Compound  Space group  Functional  Remark  Maximum zone-center phonon frequency (no LO-TO splitting) [cm^-1]
Cs2K2ZnP2  R-3m  PBEsol  without LO-TO splitting  410